According to r²SCAN+rVV10, tin lead oxide (SnPb₅O₈) (space group P1̄) has an E_form of -1.37 eV/atom. At the DFT (r2SCAN) level, V₅W₃Pd₄ intermetallic (space group I4mm) (I4mm order with 67% unlike pairs) shows an E_form of -0.09 eV/atom. At the vdW-DF-C09 level, ruthenium chromium phosphide (RuCrP₂) (space group Pmc2₁) (remark: doubtful: it includes the strain energy of another functional's geometry) shows an E_form of -0.55 eV/atom. According to PET-OMAD-S (machine-learned potential), CsLiInBi (space group R3m) has an E_form of -0.35 eV/atom.